ordered Ba0.0625Sr0.9375O (Im-3m, cubic) / r2SCAN+rVV10 / bulk modulus 95 GPa
α-TeO2(101) / r2SCAN+U+rVV10 / ionization energy 6.38 eV
Cu3GeP7 (P21/m) / r²SCAN / bulk modulus 88 GPa
Y2Zn3Ge (Pmc21), (011) surface / r²SCAN (remark: on the Ge side of (011), next to Y and Zn) / barrier to splitting adsorbed N2 in r2SCAN 0.07 eV